We ran rev-vdW-DF2 on HfZrVS6 (R3, No. 146) (keeping the HfZrVSe6 lattice) and found that its magnetic moment is 0.11 μ_B/atom.